DFT results

Br3 N1 Pr1 Tb1 (C2/m) was studied in r2SCAN+rVV10 (remark: 4f levels left out), where its energy above the convex hull equals 20 meV atom⁻¹ and its D_calc equals 5.66 g/cm3. SrNbO3 (I4/mcm) was studied in r²SCAN, where its mean Bader basin volume V_Bader of Sr equals 16.4 Å^3, its mean Bader basin volume V_Bader of Nb equals 9.8 Å^3 and its mean Bader basin volume V_Bader of O equals 13.1 Å^3.